First-principles data

## monoclinic Li₃ScBr₆ (space group C2)
r²SCAN+rVV10 results
density: 3.74 g/cm³
energy above competing phases: 3 meV/atom
cohesive energy: 3.62 eV/atom

## Mo2CoBe3 (space group P63/mmc)
r²SCAN results
density: 7.16 g/cm³
energy above competing phases: -7 meV/atom
cohesive energy: 4.82 eV/atom
states at Fermi level: 0.31 per eV per atom

## BaNi2Sb2 (space group C2/m)
r²SCAN results
density: 7.13 g/cm³
energy above competing phases: -6 meV/atom
cohesive energy: 3.89 eV/atom
states at Fermi level: 0.65 per eV per atom

## K2TcI6 (space group Fm-3m)
r²SCAN+rVV10 results
density: 4.46 g/cm³
energy above competing phases: 23 meV/atom
cohesive energy: 2.79 eV/atom

## tetragonal K₂AgCuSe₂ (space group P-4m2)
r²SCAN results
density: 4.59 g/cm³
energy above competing phases: 85 meV/atom
cohesive energy: 2.98 eV/atom

## tetragonal RbCdCl₃ (space group P4/mbm)
r²SCAN results
density: 3.62 g/cm³
energy above competing phases: 11 meV/atom
cohesive energy: 2.90 eV/atom

## tetragonal KNaMo₂F₆ (space group I4/mmm)
r²SCAN+U results
density: 3.39 g/cm³
energy above competing phases: 411 meV/atom

## monoclinic CaO₂ (space group P2₁/c)
r²SCAN results
density: 3.20 g/cm³
cohesive energy: 4.75 eV/atom
experimental value: CaO2 (I4/mmm): density 3.23 g/cm³

## SrFe2Si2 (space group I4/mmm)
PBEsol results
density: 5.21 g/cm³
states at Fermi level: 0.70 per eV per atom

## trigonal MgCoNi (space group P3m1)
r²SCAN results
density: 6.04 g/cm³
energy above competing phases: 33 meV/atom
cohesive energy: 3.76 eV/atom
states at Fermi level: 0.75 per eV per atom

## tetragonal Rb₂LuAuBr₆ (space group I4/mmm)
r²SCAN+rVV10 results
density: 4.97 g/cm³
energy above competing phases: 111 meV/atom
cohesive energy: 3.45 eV/atom

## cubic Pt₂Ge (space group Fm-3m)
PBE results
density: 15.08 g/cm³
energy above competing phases: 33 meV/atom
cohesive energy: 5.30 eV/atom
states at Fermi level: 0.77 per eV per atom